rev-vdW-DF2 run on unmodified iridium (111), ordered monolayer of the phosphonic acid C12H11O3P (R-PO(OH)2 → RPO3H* + ½ H2, R = biphenyl-4-yl), 2-molecule cell, 4.49 molecules/nm² (remark: not checked against measurements; a thicker slab probably binds a little more strongly) finished: average reaction energy per adsorbate (uncoated surface and gas as reference, negative = favourable) = -1.86 eV, energy change per unit area on reaction of the gas with the uncoated surface (negative if energy is released) = -8.3 eV/nm²
optB88-vdW on rev-vdW-DF2 geometries run on bare rutile SnO2(110), ordered monolayer of the carboxylic acid C19H38O2 (R-COOH → RCOO* + H*, R = octadecyl, H* on a surface anion), 1-molecule cell, 2.33 molecules/nm² (remark: not checked against measurements; sensitive to the slab's thickness) finished: average reaction energy per adsorbate (uncoated surface and gas as reference, negative = favourable) = -4.57 eV